{"formula": "chalcopyrite LiInS2(110) surface", "xc": "r²SCAN+rVV10", "ionization potential [eV]": 6.43}
{"formula": "Mo1 Na1 O6 Si2(11-1) surface", "sg": "C2/c", "xc": "r²SCAN", "ionization potential [eV]": 4.54}
{"formula": "Ge2 S5 Sb2(0001) surface", "sg": "P-3m1", "xc": "r²SCAN+rVV10", "ionization potential [eV]": 6.00}
{"formula": "copper titanium oxide (Cu2TiO3)", "sg": "C2/m", "case": "(100)-oriented surface", "xc": "r²SCAN", "ionization potential [eV]": 4.46}
{"formula": "calcium beryllium phosphide (CaBe5P4)", "sg": "P2/m", "case": "(201)-oriented surface", "xc": "r²SCAN", "ionization potential [eV]": 4.24}
{"formula": "Cs2MgGe4", "sg": "Cmcm", "case": "(110) surface", "xc": "r²SCAN", "ionization potential [eV]": 2.53}
{"formula": "manganese thorium nitride (MnTh2N4)", "sg": "I4/mmm", "case": "(001)-oriented surface", "xc": "GGA-PBEsol", "ionization potential [eV]": 3.19}
{"formula": "Ag1 Al2 Sb1 Se2(001) surface", "sg": "I-4m2", "xc": "r²SCAN+rVV10", "ionization potential [eV]": 5.10}
{"formula": "lanthanum tungsten oxide (LaWO3)", "sg": "Pnma", "case": "(001)-oriented surface", "xc": "r²SCAN", "ionization potential [eV]": 3.61}
{"formula": "indium aluminum nitride (InAl3N4)", "sg": "Cm", "case": "(010)-oriented surface", "xc": "r²SCAN", "ionization potential [eV]": 5.59}
{"formula": "strontium copper oxide (SrCu2O2)", "sg": "I4_1/amd", "case": "(100)-oriented surface", "xc": "r²SCAN", "ionization potential [eV]": 3.79}
{"formula": "ClF5", "sg": "Pnma", "case": "(010) surface", "xc": "r²SCAN", "ionization potential [eV]": 9.66}
{"formula": "lanthanum molybdenum nitride (LaMoN3)", "sg": "Pna2_1", "case": "(010)-oriented surface", "xc": "r²SCAN", "ionization potential [eV]": 5.19}
{"formula": "C12H8N4S2(100) surface", "sg": "P2_1/c", "xc": "r²SCAN+rVV10", "ionization potential [eV]": 3.66}
{"formula": "strontium hafnium sulfide (SrHfS4)", "sg": "P4_2/mmc", "case": "(103)-oriented surface", "xc": "r²SCAN+rVV10", "ionization potential [eV]": 5.70}
{"formula": "F2 Mg1 Mn2 Na2 P2(010) surface", "sg": "Cmce", "xc": "r²SCAN", "ionization potential [eV]": 3.84}
{"formula": "manganese fluoride (MnF3)", "sg": "R-3", "case": "(01-12)-oriented surface", "xc": "r²SCAN+U", "ionization potential [eV]": 7.54}
{"formula": "H2 I1 Li6 Sb1(221) surface", "sg": "Fm-3m", "xc": "r²SCAN+rVV10", "ionization potential [eV]": 3.89}
{"formula": "cadmium zinc telluride (CdZnTe2)", "sg": "I-42d", "case": "(110)-oriented surface", "xc": "r²SCAN+rVV10", "ionization potential [eV]": 5.48}
{"formula": "AlBN2", "sg": "I-42d", "case": "(102) surface", "xc": "r²SCAN", "ionization potential [eV]": 5.72}
{"formula": "Au3 Cu1 Se1 Te1(11-20) surface", "sg": "R3m", "xc": "r²SCAN+rVV10", "ionization potential [eV]": 5.58}
{"formula": "silver mercury indium telluride (AgHg2InTe4)", "sg": "I-42m", "case": "(001)-oriented surface", "xc": "r²SCAN+rVV10", "ionization potential [eV]": 5.27}
{"formula": "lithium zinc indium telluride (LiZn2InTe4)", "sg": "I-42m", "case": "(102)-oriented surface", "xc": "r²SCAN", "ionization potential [eV]": 5.51}
{"formula": "SrO2", "sg": "I4/mmm", "case": "(001) surface", "xc": "r²SCAN", "ionization potential [eV]": 5.07}
{"formula": "Be2 O4 Si1(110) surface", "sg": "I-42d", "xc": "r²SCAN", "ionization potential [eV]": 8.90}
{"formula": "Ca2BN2H", "sg": "Pnma", "case": "(210) surface", "xc": "r²SCAN", "ionization potential [eV]": 4.47}
{"formula": "zinc-blende MgTe(110) surface", "xc": "r²SCAN", "ionization potential [eV]": 6.10}
{"formula": "zinc gallium sulfide (ZnGa2S4)", "sg": "P-3m1", "case": "(20-21)-oriented surface", "xc": "r²SCAN", "ionization potential [eV]": 5.92}
{"formula": "MgCN2", "sg": "Pnma", "case": "(011) surface", "xc": "r²SCAN+rVV10", "ionization potential [eV]": 6.04}
{"formula": "neodymium sulfide (NdS2)", "sg": "P2_1/c", "case": "(100)-oriented surface", "xc": "r²SCAN+rVV10", "remark": "4f levels left out", "ionization potential [eV]": 5.79}
{"formula": "Cr1 Gd1 Mn1 O6 Sr1(100) surface", "sg": "P2_1", "xc": "r²SCAN+U", "ionization potential [eV]": 5.68}
{"formula": "magnesium vanadium oxide (MgVO2)", "sg": "I4_1/amd", "case": "(100)-oriented surface", "xc": "r²SCAN", "ionization potential [eV]": 1.65}